Computed values

Sc8ZrN6 [R-3, #148], O replacing N, x_O = 16.7% by r2SCAN+SOC (remark: doubtful: the average over energy may be far from the value at the Fermi level itself, and can even change the other way) => N(E) within ~0.4 eV of E_F 0.431 states/eV per atom